When a Ge dangling bond (backed by three Ge) (charge -1; 1.3 Å into the Ge from the interface; nearest its centre are Ge at 0.0 Å, Ge at 2.5 Å and Ge at 2.5 Å) in a stack of GeO2/Ge(001) interface is calculated with PBEsol on HSE06 geometries (remark: atoms' shifts narrowly missed their lab check; one small model of the interface), the initial-state Ge 2p XPS shift produced by the defect at a single atomic site 0.0 Å from its center is -0.83 eV, the defect-induced Ge 2p core-level binding energy shift (initial-state approximation, single atom at 2.5 Å from the defect centre, lower-valued of 2 groups there) is -0.59 eV, the mean defect-induced chemical shift of the germanium 2p binding energy (initial state, 2 atoms, higher-valued of 2 environments at 2.5 Å from the defect centre) is -0.42 eV, the initial-state O 1s XPS shift produced by the defect at a single atomic site 3.1 Å from its center is -0.21 eV, the initial-state O 1s XPS shift produced by the defect at a single atomic site 3.4 Å from its center is -0.49 eV and the initial-state O 1s XPS shift produced by the defect at a single atomic site 3.6 Å from its center is -0.48 eV.